First-principles data

When the gas-phase ion-pair dissociation e⁻ + SnF₂Br₂ → SnFBr₂⁺ + F⁻ + e⁻ is calculated with PBE0-D3(BJ)//ωB97X-D3(BJ) (remark: not checked against measurements), the thermochemical onset at 0 K is 9.86 eV.
When the gas-phase ion-pair formation e⁻ + MgH(OiPr) → Mg(OiPr)⁺ (rearranged) + H⁻ + e⁻ is calculated with CCSD(T)//ωB97X-D3(BJ) (remark: not checked against measurements), the thermochemical onset at 0 K is 9.36 eV.
We ran CCSD(T)//ωB97X-D3(BJ) on the gas-phase ion-pair formation e⁻ + Ni(O)H → NiO⁺ + H⁻ + e⁻ (remark: not checked against measurements; a ground state's spin is unsure) and found that its thermochemical onset at 0 K is 10.27 eV.
When In⁻ production from gas-phase InF by electron attachment with F atom loss is calculated with ωB97M-V//ωB97X-D3(BJ) (remark: not checked against measurements; an atom's spin-orbit lowering may be too small), the thermochemical onset at 0 K is 5.11 eV.